Within r2SCAN meta-GGA, an O atom (bonded to 2 In and 1 Zn; to 2 In and 2 Zn without the defect; 3.06 Å from the defect) at an O vacancy holding one H (charge +1; as H on metal; the missing O was bonded to 3 In and 1 Zn; nearest metals In at 1.9 Å, In at 2.3 Å, In at 2.3 Å, Zn at 2.7 Å and In at 3.3 Å) in amorphous In-Zn oxide (In:Zn = 2:1) (remark: not checked against measurements; a learned potential made the glass; without the cell's charged background, about 0.2 eV higher per unit of positive charge; with the core hole its sign may differ) is found to have an O 1s binding energy shift without final-state effects, relative to the O average in the defect-free film of -0.37 eV and an O 1s BE shift (initial state only, same atom, defective minus pristine) of -0.29 eV.
An O atom (bonded to 3 In; 1.84 Å from the defect) at interstitial H (charge +1; as a hydroxyl; nearest metals In at 2.5 Å, In at 2.6 Å, In at 2.7 Å, In at 2.7 Å and Ga at 3.2 Å) in amorphous In-Ga oxide (In:Ga = 2:1) was studied in r2SCAN meta-GGA (remark: not checked against measurements; a learned potential made the glass; without the cell's charged background, about 0.2 eV higher per unit of positive charge; with the core hole its sign may differ), where its O 1s binding energy shift without final-state effects, relative to the O average in the defect-free film equals -0.47 eV and its O 1s BE shift (initial state only, same atom, defective minus pristine) equals 0.22 eV.
An O atom (bonded to 2 Ga; to 3 Ga without the defect; 2.41 Å from the defect) at an O vacancy (charge +2; the missing O was bonded to 3 Ga; nearest metals Ga at 1.4 Å, Ga at 2.0 Å, Ga at 2.3 Å, Ga at 2.7 Å and Ga at 3.3 Å) in a-Ga2O3 was studied in r2SCAN meta-GGA (remark: not checked against measurements; a learned potential made the glass; without the cell's charged background, about 0.2 eV higher per unit of positive charge; with the core hole its sign may differ), where its O 1s binding energy shift without final-state effects, relative to the O average in the defect-free film equals -0.51 eV and its O 1s BE shift (initial state only, same atom, defective minus pristine) equals -0.20 eV.
An O atom (bonded to 2 In and 1 Ga; 3.11 Å from the defect) at an O vacancy with one H 3.6 Å away (charge -1; as H on metal; the missing O was bonded to 3 In; the metals nearest to the vacant site are Ga at 1.7 Å, In at 1.7 Å, In at 2.3 Å, In at 3.1 Å and In at 3.1 Å) in amorphous In-Ga-Zn-O (In:Ga:Zn = 3:1:1) was studied in r2SCAN meta-GGA (remark: not checked against measurements; a learned potential made the glass; it may ionize in a larger cell; metals trap two of the electrons, and in HSE06 such forms are almost never as stable as charge +1; without the cell's charged background, about 0.2 eV higher per unit of positive charge; with the core hole its sign may differ), where its O 1s binding energy shift without final-state effects, relative to the O average in the defect-free film equals -0.18 eV and its O 1s BE shift (initial state only, same atom, defective minus pristine) equals 0.11 eV.
An O atom (bonded to 1 In, 1 Ga and 1 Zn; 2.64 Å from the defect) at an O vacancy with one H 4.1 Å away (charge +1; as H on metal; the missing O was bonded to 2 Ga and 1 Zn; the metals nearest to the vacant site are Zn at 2.0 Å, Ga at 2.5 Å, Ga at 3.3 Å, In at 3.6 Å and In at 3.7 Å) in amorphous InGaZnO4 of low density (4.75 g/cm³) was studied in r2SCAN meta-GGA (remark: not checked against measurements; a learned potential made the glass; includes a lasting rearrangement of the glass; without the cell's charged background, about 0.2 eV higher per unit of positive charge; with the core hole its sign may differ), where its O 1s binding energy shift without final-state effects, relative to the O average in the defect-free film equals 0.57 eV and its O 1s BE shift (initial state only, same atom, defective minus pristine) equals -0.05 eV.
Within r2SCAN meta-GGA, an O atom (bonded to 4 In; 2.80 Å from the defect) at interstitial H (charge -1; as H on metal; nearest metals In at 1.8 Å, In at 1.9 Å, In at 2.8 Å, Ga at 3.1 Å and In at 3.5 Å) in amorphous In-Ga-Zn-O (In:Ga:Zn = 5:1:6) (remark: not checked against measurements; a learned potential made the glass; usually not the lowest form at this charge; includes a lasting rearrangement of the glass; without the cell's charged background, about 0.2 eV higher per unit of positive charge; with the core hole its sign may differ) is found to have an O 1s binding energy shift without final-state effects, relative to the O average in the defect-free film of -0.15 eV and an O 1s BE shift (initial state only, same atom, defective minus pristine) of -0.21 eV.
An O atom (neighbours Zn at 2.01 Å (which has 4 O), Zn at 2.04 Å (4 O), In at 2.13 Å (5 O), In at 2.15 Å (5 O); 3.94 Å from the defect) at an O vacancy holding one H (charge +1; as H on metal; the missing O was bonded to 3 In; nearest metals In at 1.9 Å, In at 2.3 Å, In at 2.6 Å, Zn at 3.3 Å and Zn at 3.3 Å) in amorphous In-Zn oxide (In:Zn = 1:1) was studied in r2SCAN meta-GGA (remark: not checked against measurements; a learned potential made the glass; includes a lasting rearrangement of the glass; without the cell's charged background, about 0.2 eV higher per unit of positive charge; with the core hole its sign may differ), where its O 1s binding energy shift without final-state effects, relative to the O average in the defect-free film equals -0.23 eV and its O 1s BE shift (initial state only, same atom, defective minus pristine) equals 0.32 eV.
Within r2SCAN meta-GGA, an O atom (bonded to 3 In and 1 Zn; 3.66 Å from the defect) at interstitial H (charge +1; as a hydroxyl; nearest metals In at 2.6 Å, In at 2.6 Å, In at 2.6 Å, In at 2.8 Å and In at 3.4 Å) in a-In-Zn-O (cation ratio In:Zn = 5:1) (remark: not checked against measurements; a learned potential made the glass; without the cell's charged background, about 0.2 eV higher per unit of positive charge; with the core hole its sign may differ) is found to have an O 1s binding energy shift without final-state effects, relative to the O average in the defect-free film of 0.73 eV and an O 1s BE shift (initial state only, same atom, defective minus pristine) of 0.14 eV.
An O atom (bonded to 1 In, 2 Ga and 1 Zn; 3.13 Å from the defect) at an O vacancy holding one H (charge +1; as H on metal; the missing O was bonded to 1 In and 2 Ga; nearest metals Ga at 1.6 Å, In at 2.5 Å, Ga at 2.8 Å, Ga at 2.8 Å and In at 3.2 Å) in amorphous In-Ga-Zn oxide (In:Ga:Zn = 2:3:1) was studied in r2SCAN meta-GGA (remark: not checked against measurements; a learned potential made the glass; includes a lasting rearrangement of the glass; without the cell's charged background, about 0.2 eV higher per unit of positive charge; with the core hole its sign may differ), where its O 1s binding energy shift without final-state effects, relative to the O average in the defect-free film equals 1.09 eV and its O 1s BE shift (initial state only, same atom, defective minus pristine) equals 0.09 eV.
An O atom (bonded to 2 In and 2 Zn; 3.46 Å from the defect) at interstitial H (charge -1; as a hydroxyl; nearest metals In at 2.4 Å, Zn at 2.5 Å, Zn at 2.5 Å, In at 2.6 Å and Zn at 3.4 Å) in a-In-Zn-O (cation ratio In:Zn = 1:2) was studied in r2SCAN meta-GGA (remark: not checked against measurements; a learned potential made the glass; it may ionize in a larger cell; metals trap two of the electrons, and in HSE06 such forms are almost never as stable as charge +1; without the cell's charged background, about 0.2 eV higher per unit of positive charge; with the core hole its sign may differ), where its O 1s binding energy shift without final-state effects, relative to the O average in the defect-free film equals -0.23 eV and its O 1s BE shift (initial state only, same atom, defective minus pristine) equals -0.24 eV.
An O atom (bonded to 2 Ga and 2 Zn; 3.24 Å from the defect) at an O vacancy holding one H (charge +1; as H on metal; the missing O was bonded to 2 Ga and 1 Zn; nearest metals Ga at 1.8 Å, Zn at 2.1 Å, Ga at 2.8 Å, Zn at 2.9 Å and Ga at 3.2 Å) in amorphous Ga-Zn oxide (Ga:Zn = 1:1) was studied in r2SCAN meta-GGA (remark: not checked against measurements; a learned potential made the glass; without the cell's charged background, about 0.2 eV higher per unit of positive charge; with the core hole its sign may differ), where its O 1s binding energy shift without final-state effects, relative to the O average in the defect-free film equals 0.82 eV and its O 1s BE shift (initial state only, same atom, defective minus pristine) equals -0.24 eV.
Within r2SCAN meta-GGA, an O atom (bonded to 1 Ga and 3 Zn; 2.67 Å from the defect) at an O vacancy (charge +2; the missing O was bonded to 4 Zn; nearest metals Zn at 1.9 Å, Zn at 2.2 Å, Zn at 2.4 Å, Zn at 2.7 Å and Zn at 2.9 Å) in amorphous In-Ga-Zn-O (In:Ga:Zn = 1:1:2) (remark: not checked against measurements; a learned potential made the glass; without the cell's charged background, about 0.2 eV higher per unit of positive charge; with the core hole its sign may differ) is found to have an O 1s binding energy shift without final-state effects, relative to the O average in the defect-free film of 0.61 eV and an O 1s BE shift (initial state only, same atom, defective minus pristine) of 0.33 eV.
An O atom (bonded to 4 Zn; 3.36 Å from the defect) at interstitial H (charge -1; as a hydroxyl; nearest metals Zn at 2.2 Å, Zn at 2.4 Å, Zn at 2.4 Å, Zn at 2.4 Å and Zn at 2.7 Å) in amorphous Ga-Zn oxide (Ga:Zn = 1:2) was studied in r2SCAN meta-GGA (remark: not checked against measurements; a learned potential made the glass; metals trap two of the electrons, and in HSE06 such forms are almost never as stable as charge +1; includes a lasting rearrangement of the glass; without the cell's charged background, about 0.2 eV higher per unit of positive charge; with the core hole its sign may differ), where its O 1s binding energy shift without final-state effects, relative to the O average in the defect-free film equals -0.04 eV and its O 1s BE shift (initial state only, same atom, defective minus pristine) equals 0.07 eV.
An O atom (bonded to 2 In, 1 Ga and 1 Zn; 2.73 Å from the defect) at interstitial H (charge +1; as a hydroxyl; nearest metals In at 2.5 Å, Zn at 2.5 Å, Zn at 2.8 Å, In at 2.9 Å and In at 3.0 Å) in amorphous In-Ga-Zn-O (In:Ga:Zn = 3:2:1) was studied in r2SCAN meta-GGA (remark: not checked against measurements; a learned potential made the glass; without the cell's charged background, about 0.2 eV higher per unit of positive charge; with the core hole its sign may differ), where its O 1s binding energy shift without final-state effects, relative to the O average in the defect-free film equals 0.09 eV and its O 1s BE shift (initial state only, same atom, defective minus pristine) equals 0.06 eV.
An O atom (bonded to 1 In, 1 Ga and 2 Zn; to 1 Ga and 2 Zn without the defect; 2.61 Å from the defect) at two interstitial H from a split H2 (charge 0; as one H on metal and a hydroxyl; the metals nearest to either H are Zn at 1.7 Å, Zn at 1.8 Å, Zn at 2.2 Å, In at 2.6 Å and In at 2.8 Å) in amorphous In-Ga-Zn-O (In:Ga:Zn = 2:1:3) was studied in r2SCAN meta-GGA (remark: not checked against measurements; a learned potential made the glass; with the core hole its sign may differ), where its O 1s binding energy shift without final-state effects, relative to the O average in the defect-free film equals 0.08 eV and its O 1s BE shift (initial state only, same atom, defective minus pristine) equals -0.09 eV.
Within r2SCAN meta-GGA, an O atom (bonded to 3 In; 3.16 Å from the defect) at an O vacancy (charge +2; the missing O was bonded to 4 In; nearest metals In at 2.2 Å, In at 2.4 Å, In at 2.5 Å, In at 2.7 Å and In at 3.6 Å) in amorphous In-Ga-Zn-O (In:Ga:Zn = 4:1:1) (remark: not checked against measurements; a learned potential made the glass; without the cell's charged background, about 0.2 eV higher per unit of positive charge; with the core hole its sign may differ) is found to have an O 1s binding energy shift without final-state effects, relative to the O average in the defect-free film of 0.44 eV and an O 1s BE shift (initial state only, same atom, defective minus pristine) of 0.33 eV.
Within r2SCAN meta-GGA, an O atom (bonded to 3 Ga; 3.06 Å from the defect) at an O vacancy holding one H (charge -1; as H on metal; the missing O was bonded to 3 Ga; nearest metals Ga at 1.7 Å, Ga at 1.7 Å, Ga at 1.7 Å, Ga at 3.5 Å and Ga at 3.7 Å) in amorphous In-Ga-Zn-O (In:Ga:Zn = 1:4:1) (remark: not checked against measurements; a learned potential made the glass; metals trap two of the electrons, and in HSE06 such forms are almost never as stable as charge +1; without the cell's charged background, about 0.2 eV higher per unit of positive charge; with the core hole its sign may differ) is found to have an O 1s binding energy shift without final-state effects, relative to the O average in the defect-free film of -0.02 eV and an O 1s BE shift (initial state only, same atom, defective minus pristine) of -0.11 eV.
Within r2SCAN meta-GGA, an O atom (bonded to 1 In and 2 Ga; to 2 In and 2 Ga without the defect; 2.78 Å from the defect) at an O vacancy with one H 3.3 Å away (charge -1; as H on metal; the missing O was bonded to 1 In and 2 Ga; the metals nearest to the vacant site are In at 1.5 Å, Ga at 1.7 Å, Ga at 2.7 Å, Ga at 3.5 Å and In at 3.7 Å) in a-In-Ga-O (cation ratio In:Ga = 1:1) (remark: not checked against measurements; a learned potential made the glass; metals trap two of the electrons, and in HSE06 such forms are almost never as stable as charge +1; without the cell's charged background, about 0.2 eV higher per unit of positive charge; with the core hole its sign may differ) is found to have an O 1s binding energy shift without final-state effects, relative to the O average in the defect-free film of 0.14 eV and an O 1s BE shift (initial state only, same atom, defective minus pristine) of 0.22 eV.
Within r2SCAN meta-GGA, an O atom (bonded to 1 In and 2 Ga; 3.61 Å from the defect) at interstitial H (charge +1; as a hydroxyl; nearest metals Zn at 2.2 Å, Zn at 2.4 Å, In at 2.6 Å, Zn at 2.6 Å and Ga at 2.9 Å) in amorphous In-Ga-Zn oxide (In:Ga:Zn = 1:3:2) (remark: not checked against measurements; a learned potential made the glass; without the cell's charged background, about 0.2 eV higher per unit of positive charge; with the core hole its sign may differ) is found to have an O 1s binding energy shift without final-state effects, relative to the O average in the defect-free film of -0.10 eV and an O 1s BE shift (initial state only, same atom, defective minus pristine) of -0.08 eV.
Within r2SCAN meta-GGA, an O atom (bonded to 2 In and 1 Ga; 3.52 Å from the defect) at two interstitial H from a split H2 (charge 0; as one H on metal and a hydroxyl; the metals nearest to either H are Zn at 1.7 Å, Zn at 2.0 Å, In at 2.5 Å, In at 2.6 Å and In at 2.6 Å) in amorphous In-Ga-Zn-O (In:Ga:Zn = 5:1:3) (remark: not checked against measurements; a learned potential made the glass; with the core hole its sign may differ) is found to have an O 1s binding energy shift without final-state effects, relative to the O average in the defect-free film of -0.13 eV and an O 1s BE shift (initial state only, same atom, defective minus pristine) of -0.05 eV.
An O atom (bonded to 2 Ga and 1 Zn; 3.46 Å from the defect) at an O vacancy holding one H (charge -1; as H on metal; the missing O was bonded to 2 Ga and 1 Zn; nearest metals Ga at 1.4 Å, Zn at 1.8 Å, Ga at 2.2 Å, Ga at 3.1 Å and Ga at 3.2 Å) in a-Ga-Zn-O (cation ratio Ga:Zn = 2:1) was studied in r2SCAN meta-GGA (remark: not checked against measurements; a learned potential made the glass; metals trap two of the electrons; without the cell's charged background, about 0.2 eV higher per unit of positive charge; with the core hole its sign may differ), where its O 1s binding energy shift without final-state effects, relative to the O average in the defect-free film equals -0.23 eV and its O 1s BE shift (initial state only, same atom, defective minus pristine) equals 0.10 eV.
Within r2SCAN meta-GGA, an O atom (bonded to 3 Ga; 3.45 Å from the defect) at interstitial H (charge -1; as a hydroxyl; nearest metals Zn at 2.5 Å, Ga at 2.5 Å, Ga at 2.6 Å, Ga at 2.6 Å and Ga at 2.8 Å) in a-Ga-Zn-O (cation ratio Ga:Zn = 5:1) (remark: not checked against measurements; a learned potential made the glass; metals trap two of the electrons; without the cell's charged background, about 0.2 eV higher per unit of positive charge; with the core hole its sign may differ) is found to have an O 1s binding energy shift without final-state effects, relative to the O average in the defect-free film of -0.23 eV and an O 1s BE shift (initial state only, same atom, defective minus pristine) of 0.05 eV.
Within r2SCAN meta-GGA, an O atom (neighbours Ga at 1.88 Å (which has 4 O), Ga at 1.92 Å (4 O), In at 2.25 Å (5 O); H at 2.25 Å; 2.25 Å from the defect) at interstitial H (charge -1; as H on metal; nearest metals Ga at 1.7 Å, In at 1.8 Å, Ga at 2.3 Å, In at 2.8 Å and Ga at 3.6 Å) in a-In-Ga-O (cation ratio In:Ga = 1:5) (remark: not checked against measurements; a learned potential made the glass; usually not the lowest form at this charge; without the cell's charged background, about 0.2 eV higher per unit of positive charge; with the core hole its sign may differ) is found to have an O 1s binding energy shift without final-state effects, relative to the O average in the defect-free film of -0.18 eV and an O 1s BE shift (initial state only, same atom, defective minus pristine) of -0.45 eV.
An O atom (bonded to 4 Zn; 2.97 Å from the defect) at an O vacancy holding one H (charge -1; as H on metal; the missing O was bonded to 1 In and 3 Zn; nearest metals Zn at 1.9 Å, Zn at 2.0 Å, Zn at 2.1 Å, In at 2.6 Å and Zn at 3.1 Å) in a-In-Zn-O (cation ratio In:Zn = 1:5) was studied in r2SCAN meta-GGA (remark: not checked against measurements; a learned potential made the glass; metals trap two of the electrons, and in HSE06 such forms are almost never as stable as charge +1; without the cell's charged background, about 0.2 eV higher per unit of positive charge; with the core hole its sign may differ), where its O 1s binding energy shift without final-state effects, relative to the O average in the defect-free film equals -0.09 eV and its O 1s BE shift (initial state only, same atom, defective minus pristine) equals 0.21 eV.
Within r2SCAN meta-GGA, an O atom (bonded to 2 In and 1 Ga; to 1 In and 2 Ga without the defect; 3.31 Å from the defect) at an O vacancy (charge +2; the missing O was bonded to 3 In and 1 Ga; nearest metals Ga at 2.3 Å, In at 2.3 Å, In at 2.4 Å, In at 2.7 Å and Ga at 2.9 Å) in a-In-Ga-O (cation ratio In:Ga = 1:2) (remark: not checked against measurements; a learned potential made the glass; without the cell's charged background, about 0.2 eV higher per unit of positive charge; with the core hole its sign may differ) is found to have an O 1s binding energy shift without final-state effects, relative to the O average in the defect-free film of -0.67 eV and an O 1s BE shift (initial state only, same atom, defective minus pristine) of -0.17 eV.
Within r2SCAN meta-GGA, an O atom (neighbours In at 2.08 Å (which has 5 O), In at 2.18 Å (5 O), In at 2.19 Å (5 O), In at 2.27 Å (5 O); 2.58 Å from the defect) at an O vacancy holding one H (charge +1; as H on metal; the missing O was bonded to 4 In; nearest metals In at 1.9 Å, In at 2.2 Å, In at 2.2 Å, In at 2.7 Å and In at 3.4 Å) in a-In2O3 (remark: not checked against measurements; a learned potential made the glass; without the cell's charged background, about 0.2 eV higher per unit of positive charge; with the core hole its sign may differ) is found to have an O 1s binding energy shift without final-state effects, relative to the O average in the defect-free film of 0.82 eV and an O 1s BE shift (initial state only, same atom, defective minus pristine) of 0.34 eV.
An O atom (bonded to 1 Ga and 3 Zn; 3.92 Å from the defect) at interstitial H (charge -1; as a hydroxyl; nearest metals Zn at 2.5 Å, Zn at 2.6 Å, Zn at 2.7 Å, Zn at 2.8 Å and Zn at 2.9 Å) in a-Ga-Zn-O (cation ratio Ga:Zn = 1:5) was studied in r2SCAN meta-GGA (remark: not checked against measurements; a learned potential made the glass; metals trap two of the electrons, and in HSE06 such forms are almost never as stable as charge +1; includes a lasting rearrangement of the glass; without the cell's charged background, about 0.2 eV higher per unit of positive charge; with the core hole its sign may differ), where its O 1s binding energy shift without final-state effects, relative to the O average in the defect-free film equals -0.28 eV and its O 1s BE shift (initial state only, same atom, defective minus pristine) equals -0.19 eV.
Within r2SCAN meta-GGA, an O atom (bonded to 2 Ga and 2 Zn; 3.15 Å from the defect) at interstitial H (charge -1; as H on metal; nearest metals Zn at 1.8 Å, Ga at 1.8 Å, Zn at 2.2 Å, Zn at 2.5 Å and Zn at 2.7 Å) in amorphous In-Ga-Zn oxide (In:Ga:Zn = 1:1:4) (remark: not checked against measurements; a learned potential made the glass; usually not the lowest form at this charge; without the cell's charged background, about 0.2 eV higher per unit of positive charge; with the core hole its sign may differ) is found to have an O 1s binding energy shift without final-state effects, relative to the O average in the defect-free film of -0.06 eV and an O 1s BE shift (initial state only, same atom, defective minus pristine) of 0.03 eV.
Within r2SCAN meta-GGA, an O atom (bonded to 1 In and 3 Zn; 3.51 Å from the defect) at interstitial H (charge -1; as a hydroxyl; nearest metals Zn at 2.4 Å, Zn at 2.5 Å, In at 2.7 Å, In at 2.9 Å and In at 3.0 Å) in amorphous In-Ga-Zn-O (In:Ga:Zn = 2:1:2) (remark: not checked against measurements; a learned potential made the glass; it may ionize in a larger cell; metals trap two of the electrons, and in HSE06 such forms are almost never as stable as charge +1; includes a lasting rearrangement of the glass; without the cell's charged background, about 0.2 eV higher per unit of positive charge; with the core hole its sign may differ) is found to have an O 1s binding energy shift without final-state effects, relative to the O average in the defect-free film of -0.44 eV and an O 1s BE shift (initial state only, same atom, defective minus pristine) of -0.26 eV.